{"formula": "Sr3Ge2As4", "sg": "#2", "xc": "r²SCAN", "computed electronic band gap [eV]": 0.18}
{"formula": "chalcopyrite In0.5Ga0.5As", "lab value": "In0.5Ga0.5As (alloy): band gap 0.8 eV (polycrystal, 100 K, direct, n = 5e16 to 2.5e18 cm-3, photoconductivity)", "xc": "G0W0 with spin-orbit coupling", "computed electronic band gap [eV]": 0.64}
{"formula": "Bi5Nb2O12", "sg": "#12", "xc": "HSE", "computed electronic band gap [eV]": 1.62}
{"formula": "SrLa23V7O44(CO4)", "sg": "#6", "xc": "HSE", "computed electronic band gap [eV]": 2.59}
{"formula": "Y7Ga16Bi", "sg": "P6/mmm", "xc": "r²SCAN", "computed electronic band gap [eV]": 0.00}
{"formula": "Bi12AuGa11O48", "sg": "C2/m", "xc": "HSE", "computed electronic band gap [eV]": 0.00}
{"formula": "Bi2SbO6", "sg": "C2/c", "case": "start: r²SCAN", "xc": "GW (G0W0@r²SCAN)", "computed electronic band gap [eV]": 3.13}
{"formula": "NaBa7MnMo7O32", "sg": "#81", "xc": "HSE", "computed electronic band gap [eV]": 2.57}
{"formula": "chalcopyrite CuBSe2", "xc": "HSE06+D3", "computed electronic band gap [eV]": 2.27}
{"formula": "Sc2Zr2GeSi2Se", "sg": "#59", "xc": "r²SCAN", "computed electronic band gap [eV]": 0.00}
{"formula": "Ca2CuSbTe", "sg": "P63/mmc", "xc": "HSE", "computed electronic band gap [eV]": 0.69}
{"formula": "TlGaO2", "sg": "#166", "xc": "HSE", "computed electronic band gap [eV]": 0.33}